Computed values

Q: What does r2SCAN+SOC give for PtAu3 (R-3m)?
A: The near-Fermi-level density of states (DOS, window half-width ≈ 0.2 eV) is 0.378 states/eV per atom and the Fermi velocity averaged over the Fermi surface is 8.503 10⁵ m/s.